Simulation summary

According to DFT (r2SCAN), Ca₅Ta₄O₁₅ in #165 has a shortest Ta–O distance of 1.88 Å and a shortest Ca–O distance of 2.39 Å.
According to r²SCAN+rVV10, La₄Ge₂AsCl in #139 has a shortest La–As distance of 3.00 Å, a shortest La–Cl distance of 3.07 Å and a shortest La–Ge distance of 3.07 Å.
At the DFT (r2SCAN) level, CaAu₂GaGe in #129 shows a shortest Au–Ge distance of 2.49 Å, a shortest Au–Ga distance of 2.60 Å and a shortest Ca–Ge distance of 3.27 Å.
According to DFT (r2SCAN), BiIr₄S₈ in #12 has a shortest Ir–S distance of 2.27 Å and a shortest Bi–S distance of 2.85 Å.
At the DFT (r2SCAN) level, Ra₂Ca(BO₃)₂ in #12 shows a shortest B–O distance of 1.39 Å, a shortest Ca–O distance of 2.33 Å and a shortest Ra–O distance of 2.84 Å.
According to r²SCAN+rVV10, Ca₃BiP in #127 has a shortest Ca–P distance of 2.73 Å and a shortest Ca–Bi distance of 3.33 Å.
According to r²SCAN+U, U₃O₆S₂ in #38 has a shortest U–O distance of 2.06 Å and a shortest U–S distance of 2.68 Å.
According to DFT (r2SCAN), Fe₃Pd₄Cu in #123 has a shortest Pd–Cu distance of 2.63 Å and a shortest Fe–Pd distance of 2.64 Å.
According to r²SCAN+rVV10, NdI₂Br in #12 has a shortest Nd–Br distance of 2.90 Å and a shortest Nd–I distance of 3.12 Å.
At the DFT (r2SCAN) level, FeGe₂ in #12 shows a shortest Fe–Ge distance of 2.41 Å.
At the DFT (r2SCAN) level, NaCuZr₂Se₅ in #63 shows a shortest Cu–Se distance of 2.40 Å, a shortest Zr–Se distance of 2.69 Å and a shortest Na–Se distance of 3.07 Å.
According to r²SCAN+rVV10, BaCu₂Te₂ in #62 has a shortest Cu–Te distance of 2.59 Å and a shortest Ba–Te distance of 3.39 Å.
At the r²SCAN+rVV10 level, C₁₂H₄₄Cl₁₂In₂N₆O₄ in #2 shows a shortest H–O distance of 0.97 Å, a shortest N–H distance of 1.03 Å, a shortest H–C distance of 1.09 Å, a shortest H–Cl distance of 2.13 Å and a shortest In–Cl distance of 2.51 Å.
According to r²SCAN+U, Ce₄WO₁₀ in #87 has a shortest W–O distance of 2.20 Å and a shortest Ce–O distance of 2.32 Å.
According to r²SCAN+U+rVV10, FeAl₂Cl₈ in #12 has a shortest Al–Cl distance of 2.09 Å and a shortest Fe–Cl distance of 2.49 Å.
At the DFT (r2SCAN) level, NiIr₂Ge₄ in #12 shows a shortest Ni–Ge distance of 2.38 Å and a shortest Ir–Ge distance of 2.40 Å.
According to DFT (r2SCAN), ordered LiAgAuIn₀.₅Al₀.₅ in #115 has a shortest Au–Al distance of 2.67 Å, a shortest Li–Au distance of 2.67 Å, a shortest Li–Ag distance of 2.70 Å and a shortest Ag–In distance of 2.86 Å.
At the DFT (r2SCAN) level, Ba₂Mo₁₅Se₁₉ in #167 shows a shortest Mo–Se distance of 2.54 Å and a shortest Ba–Se distance of 3.30 Å.
According to DFT (r2SCAN), Zr₄ZnGa in #97 has a shortest Zn–Ga distance of 2.52 Å and a shortest Zr–Zn distance of 2.91 Å.
According to DFT (r2SCAN), Sr₂IrZn₃Sn₄ in #115 has a shortest Zn–Sn distance of 2.65 Å, a shortest Ir–Sn distance of 2.68 Å and a shortest Sr–Sn distance of 3.50 Å.
According to r²SCAN+rVV10, Tl₅Nb₂S₄Br₉ in #71 has a minimum S–S interatomic distance of 2.01 Å, a shortest Nb–S distance of 2.50 Å, a shortest Nb–Br distance of 2.68 Å and a shortest Tl–Br distance of 3.20 Å.
At the DFT (r2SCAN) level, LiBa₂Pb₆ in #225 shows a shortest Li–Pb distance of 2.95 Å and a shortest Ba–Pb distance of 3.73 Å.
According to r²SCAN+rVV10, Y₅BiTe₄ in #71 has a shortest Y–Te distance of 3.07 Å and a shortest Y–Bi distance of 3.08 Å.
At the r²SCAN+U+rVV10 level, CsCaMnBr₅ in #15 shows a shortest Mn–Br distance of 2.51 Å, a shortest Ca–Br distance of 2.76 Å and a shortest Cs–Br distance of 3.49 Å.
According to DFT (r2SCAN), Ba2CeAg5S6 in C2/m has a shortest Ag–S distance of 2.40 Å, a shortest Ce–S distance of 2.87 Å and a shortest Ba–S distance of 3.19 Å.
According to DFT (r2SCAN), Li₅MnN₄ in #59 has a shortest Mn–N distance of 1.69 Å and a shortest Li–N distance of 2.03 Å.
According to r²SCAN+rVV10, K₃PrDy₂Te₆ in #12 has a shortest Dy–Te distance of 3.10 Å, a shortest Pr–Te distance of 3.19 Å and a shortest K–Te distance of 3.43 Å.
According to r²SCAN+U, AgCrO2 in P2/c has a shortest Cr–O distance of 1.99 Å and a shortest Ag–O distance of 2.10 Å.
At the r²SCAN+rVV10 level, Na₂MnTe₂ in #72 shows a shortest Mn–Te distance of 2.71 Å and a shortest Na–Te distance of 3.14 Å.
At the DFT (r2SCAN) level, LaFe5As3 in Cmcm shows a shortest Fe–As distance of 2.41 Å, a minimum Fe–Fe interatomic distance of 2.42 Å and a shortest La–As distance of 3.04 Å.
According to DFT (r2SCAN), RbIr(PO₄)₂ in #148 has a shortest P–O distance of 1.48 Å, a shortest Ir–O distance of 1.95 Å and a shortest Rb–O distance of 3.00 Å.
At the r²SCAN+rVV10 level, K₇O₂I₂Cl in #139 shows a shortest K–O distance of 2.54 Å, a shortest K–I distance of 3.56 Å and a shortest K–Cl distance of 3.57 Å.